| Formula | Space group | Method | Result |
|---|---|---|---|
| LiBF4 | I41/amd | r2SCAN | electronic dielectric constant 1.91 |
| Cs8Ta7SbF48 | R-3 | r2SCAN | electronic dielectric constant 2.04; min. optical phonon freq. (Γ point) 15 1/cm; wavenumber of the highest vibrational mode at the Brillouin zone center with TO–LO splitting 686 1/cm |
| SrIF | P4/nmm | r2SCAN | electronic dielectric constant 3.23; lowest optical phonon frequency 56 1/cm; maximum vibrational wavenumber 355 1/cm |
| olivine-type Mg2GeSe4 | - | r2SCAN | electronic dielectric constant 5.99; min. optical phonon freq. (Γ point) 42 1/cm; wavenumber of the highest vibrational mode at the Brillouin zone center with TO–LO splitting 320 1/cm |
| BiHg2F5 | Pmc2_1 | r2SCAN | electronic dielectric constant 3.48; min. optical phonon freq. (Γ point) 34 1/cm; wavenumber of the highest vibrational mode at the Brillouin zone center with TO–LO splitting 459 1/cm |
| LuB3O6 | Ibam | r2SCAN | electronic dielectric constant 3.11 |
| KCu2AsS4 | I-42m | r2SCAN | electronic dielectric constant 7.71; lowest optical phonon frequency 54 1/cm; wavenumber of the highest vibrational mode at the Brillouin zone center with TO–LO splitting 401 1/cm; frequency of Cu vibrating in phase with its periodic images 93 1/cm |
| Be2VO3F3 | I2_12_12_1 | r2SCAN | electronic dielectric constant 2.37; min. optical phonon freq. (Γ point) 9 1/cm; wavenumber of the highest vibrational mode at the Brillouin zone center with TO–LO splitting 1064 1/cm |
| Pb2B2O5 | C2/c | r2SCAN | electronic dielectric constant 4.12; min. optical phonon freq. (Γ point) -123 1/cm; wavenumber of the highest vibrational mode at the Brillouin zone center with TO–LO splitting 1506 1/cm |
| ordered Rb0.5Na0.5TaO3 | Pmm2 | PBEsol | electronic dielectric constant 5.36; min. optical phonon freq. (Γ point) 46 1/cm; wavenumber of the highest vibrational mode at the Brillouin zone center with TO–LO splitting 884 1/cm; frequency of Na vibrating in phase with its periodic images 116 1/cm |
| Hg2Nb2O7 | P4_12_12 | r2SCAN | electronic dielectric constant 6.75; min. optical phonon freq. (Γ point) -78 1/cm; wavenumber of the highest vibrational mode at the Brillouin zone center with TO–LO splitting 881 1/cm |
| KLiBaZnF6 | F-43m | r2SCAN | electronic dielectric constant 2.34; min. optical phonon freq. (Γ point) 74 1/cm; wavenumber of the highest vibrational mode at the Brillouin zone center with TO–LO splitting 477 1/cm |
| TlTaOI4 | C2 | r2SCAN | electronic dielectric constant 6.89 |
| Na2Sr(CO3)2 | R-3 | r2SCAN | electronic dielectric constant 2.38; lowest optical phonon frequency 87 1/cm; wavenumber of the highest vibrational mode at the Brillouin zone center with TO–LO splitting 1545 1/cm; 1/ε∞ − 1/ε_0 0.277 |
| K4SrU3O12 | Im-3m | r2SCAN | electronic dielectric constant 4.06 |
| BiO(IO3) | Pca2_1 | r2SCAN | electronic dielectric constant 5.28 |
| Th2GeN2Te2 | R-3m | r2SCAN | electronic dielectric constant 12.67 |
| CaGa2P2 | P6_3/mmc | r2SCAN | electronic dielectric constant 10.39 |
| LiYCl2 | P6_3/mmc | r2SCAN | electronic dielectric constant 11.50 |
| TlRaLaF6 | I4mm | r2SCAN | electronic dielectric constant 2.58; lowest optical phonon frequency 42 1/cm; maximum vibrational wavenumber 367 1/cm |
| La2BeO4 | Pnma | r2SCAN | electronic dielectric constant 3.74; min. optical phonon freq. (Γ point) 65 1/cm; wavenumber of the highest vibrational mode at the Brillouin zone center with TO–LO splitting 1037 1/cm; average frequency of the IR-active modes 202 1/cm |
| PbICl | C2/m | r2SCAN | electronic dielectric constant 6.11 |
| half-Heusler LiCdSb | - | HSE06 | electronic dielectric constant 15.06; min. optical phonon freq. (Γ point) 136 1/cm; wavenumber of the highest vibrational mode at the Brillouin zone center with TO–LO splitting 221 1/cm |
| Ba2YAsO6 | Fm-3m | r2SCAN | electronic dielectric constant 4.14; min. optical phonon freq. (Γ point) 122 1/cm; wavenumber of the highest vibrational mode at the Brillouin zone center with TO–LO splitting 740 1/cm |
| CaTaO2N | P2_12_12_1 | r2SCAN | electronic dielectric constant 6.28 |
| elpasolite Cs2NaLaCl6 | Fm-3m | r2SCAN | electronic dielectric constant 2.66 |
| Tl3InCl4 | R-3m | r2SCAN | electronic dielectric constant 5.47 |
| Na4Ti3OsO12 | P21/c | r2SCAN | electronic dielectric constant 9.89; lowest optical phonon frequency -161 1/cm; wavenumber of the highest vibrational mode at the Brillouin zone center with TO–LO splitting 886 1/cm; largest principal component of the Born dynamical charge on titanium 8.87 e; refractive index for light polarised along the slowest principal axis 3.18 |
| BaThN2 | P6_3/mmc | r2SCAN | electronic dielectric constant 7.89; min. optical phonon freq. (Γ point) 39 1/cm; wavenumber of the highest vibrational mode at the Brillouin zone center with TO–LO splitting 497 1/cm; average frequency of the IR-active modes 147 1/cm |
| SbI3Cl8 | P-1 | r2SCAN | electronic dielectric constant 4.01 |
| Li10Zr6S17 | C2/m | r2SCAN | electronic dielectric constant 7.22; min. optical phonon freq. (Γ point) 36 1/cm; wavenumber of the highest vibrational mode at the Brillouin zone center with TO–LO splitting 433 1/cm; average frequency of the IR-active modes 75 1/cm |
| CdSiP2 chalcopyrite | - | r2SCAN | electronic dielectric constant 9.60 |